Simulation summary

VMo₂N₃ [#31] | r2SCAN | energy of formation -0.8 eV per atom
TiGe3N5 [Pnma] | r²SCAN+rVV10 | net moment 0.0 μB per atom
CoGeNS₂ [#31] | r²SCAN+rVV10 | density 4.70 g/cm³ | energy above competing phases 111 meV/atom | cohesive energy 4.30 eV/atom
NbOBr₂F [#44] | rev-vdW-DF2 | volume 24 Å³ per atom